Simulation summary

| crystal | symmetry | functional | remark | calculated energy gap [eV] |
|---|---|---|---|---|
| CsAs4O6Cl | No. 160 | r²SCAN+rVV10 | - | 3.94 |
| MgB2Se4 | I-4 | DD-RSH-CAM with spin-orbit coupling | - | 3.69 |
| CaNd2S2F4 | No. 139 | GGA-PBE | 4f levels left out | 1.63 |
| RaSnSe2 | No. 8 | HSE | - | 1.09 |
| Mg3CdS4 | P63mc | HSE | - | 3.83 |
| CsVMoCl6 | No. 156 | r²SCAN+U | - | 2.72 |
| RuSn | No. 198 | r²SCAN | - | 0.09 |
| Sr2CaNbN3 | No. 63 | HSE | - | 1.56 |